DFT results

Calculations on the band of the N-C stretch of CH3 bonded to N (mixed with the C-C stretch of CH3 bonded to C; the lower in wavenumber of 2 such; one mode per cell) at the reacting site before the step (O)2Hf(NEtMe)2* + H2O → (O)2Hf(NEtMe)(OH)* + HNEtMe (earlier: Hf(NEtMe)4 binds at O-H and loses NEtMe as HNEtMe, then the grafted group loses NEtMe as HNEtMe to another O-H) on amorphous SiO₂ with 4.1 OH/nm² (1.5 nm² per periodic cell) with DFT-PBEsol (remark: not checked against measurements; one small patch, and a learned potential made the glass) yield an infrared intensity (per cell, field normal to the surface) of 18 km/mol.